Calculated properties

HSE06 gives the (100) face of orthorhombic ordered Hg<sub>0.25</sub>Zn<sub>0.75</sub>Se (No. 31) (HgZnSe<sub>2</sub> termination above Se, from the bulk band edges) a valence band maximum below the vacuum level of 6.01 eV.